First-principles data

crystal & case & functional & remark & formation energy with Fermi level in mid gap [eV] \\
\hline
monoclinic ZnSiO3 pyroxene & Si_Zn defect, 4e site, x = 0, y = 0.77, z = 0.25, in the growth limit that most favours the defect & r2SCAN with HSE06 band edges & further charges may be stable & 0.15 \\